Calculated properties

SevenNet-l3i5 (machine-learned potential) run on GeRu2O6 [P-31m] finished: formation energy = -1.10 eV per atom